According to r²SCAN+rVV10, bis(acetylacetonato)dicarbonylruthenium adsorbed on amorphous Si3N4 with 4.3 NH2 and 4.3 NH per 100 Å² of surface (surface cell area 2.33 nm²) (remark: one patch of a glass that a learned potential made; the slab has a lower form) has a d(O_ads–H_surf), shortest of 2.22 Å and a net QTAIM (Bader) charge of the adsorbed species of -0.04 e.